Compound, Space group, System, Theory, Remark, Result
tetragonal tungsten disilicide, I4/mmm, -, PBEsol, not checked against measurements, "aa component of the squared intraband plasma frequency, (ħω_p,aa)² 7.02 eV²; (ħω_p,c)² 9.35 eV²"
CaZn5, P6/mmm, -, PBEsol, not checked against measurements, "aa component of the squared intraband plasma frequency, (ħω_p,aa)² 35.1 eV²; (ħω_p,c)² 45.7 eV²"
AgAuZn2, Fm-3m, -, RPBE, not checked against measurements, squared Drude plasma energy 78.1 eV²
MgCu2-type Al2Sc, -, -, RPBE, not checked against measurements, squared Drude plasma energy 15.6 eV²
delta-Ni2Al3, P-3m1, -, RPBE, not checked against measurements, "aa component of the squared intraband plasma frequency, (ħω_p,aa)² 30.9 eV²; (ħω_p,c)² 19.4 eV²"
hcp rhenium, P63/mmc, -, PBEsol, not checked against measurements; the lattice has imaginary phonons at 295 K in one or more functionals, "aa component of the squared intraband plasma frequency, (ħω_p,aa)² 50.1 eV²; (ħω_p,c)² 78.4 eV²"
HfCo2Si2, I4/mmm, -, RPBE, not checked against measurements, "aa component of the squared intraband plasma frequency, (ħω_p,aa)² 12.6 eV²; (ħω_p,c)² 29.7 eV²"
Cu2HfIn, Fm-3m, -, r2SCAN, not checked against measurements, squared Drude plasma energy 31.2 eV²
ScRu2, P63/mmc, -, r2SCAN + SOC, not checked against measurements, "aa component of the squared intraband plasma frequency, (ħω_p,aa)² 12.3 eV²; (ħω_p,c)² 21.9 eV²"
L12 NbRh3, -, -, r2SCAN + SOC, not checked against measurements, squared Drude plasma energy 32.7 eV²
Li2AuIn, F-43m, -, r2SCAN + SOC, not checked against measurements, squared Drude plasma energy 54.5 eV²
orthorhombic Ni3Sb, -, in the setting with a < b, RPBE, not checked against measurements, "aa component of the squared intraband plasma frequency, (ħω_p,aa)² 27.8 eV²; ħ²ω_p² (Drude, E ∥ b) 13.8 eV²; (ħω_p,c)² 20.0 eV²"
Pd2B, Pnnm, -, r2SCAN + SOC, not checked against measurements, "aa component of the squared intraband plasma frequency, (ħω_p,aa)² 34.9 eV²; ħ²ω_p² (Drude, E ∥ b) 48.3 eV²; (ħω_p,c)² 16.9 eV²"
Heusler LuCu2In, Fm-3m, -, PBEsol, not checked against measurements, squared Drude plasma energy 28.1 eV²
α-titanium, P63/mmc, -, RPBE, not checked against measurements; the lattice has imaginary phonons at 295 K in one or more functionals, "aa component of the squared intraband plasma frequency, (ħω_p,aa)² 13.5 eV²; (ħω_p,c)² 14.3 eV²"
Au2ScAl, Fm-3m, -, RPBE, not checked against measurements; the lattice has imaginary phonons at 295 K in one or more functionals, squared Drude plasma energy 35.7 eV²
Al2CuMg, Cmcm, -, RPBE, not checked against measurements, "aa component of the squared intraband plasma frequency, (ħω_p,aa)² 45.3 eV²; ħ²ω_p² (Drude, E ∥ b) 29.5 eV²; (ħω_p,c)² 47.4 eV²"
B19 MoPt, -, -, r2SCAN, not checked against measurements, "aa component of the squared intraband plasma frequency, (ħω_p,aa)² 28.7 eV²; ħ²ω_p² (Drude, E ∥ b) 40.9 eV²; (ħω_p,c)² 12.8 eV²"
L12 TaIr3, Pm-3m, -, r2SCAN + SOC, not checked against measurements, squared Drude plasma energy 25.5 eV²
hexagonal ReB2, P63/mmc, -, r2SCAN, not checked against measurements, "aa component of the squared intraband plasma frequency, (ħω_p,aa)² 21.0 eV²; (ħω_p,c)² 72.9 eV²"
C54 titanium digermanide, -, lattice parameters ordered a < b < c, PBEsol, not checked against measurements, "aa component of the squared intraband plasma frequency, (ħω_p,aa)² 25.2 eV²; ħ²ω_p² (Drude, E ∥ b) 24.1 eV²; (ħω_p,c)² 22.6 eV²"
LiIrGa2, Fm-3m, -, RPBE, not checked against measurements, squared Drude plasma energy 50.9 eV²
D0a MoNi3, -, in the setting with a < b, r2SCAN + SOC, not checked against measurements, "aa component of the squared intraband plasma frequency, (ħω_p,aa)² 7.37 eV²; ħ²ω_p² (Drude, E ∥ b) 31.6 eV²; (ħω_p,c)² 5.65 eV²"
B2 ScRu, Pm-3m, -, r2SCAN, not checked against measurements, squared Drude plasma energy 57.7 eV²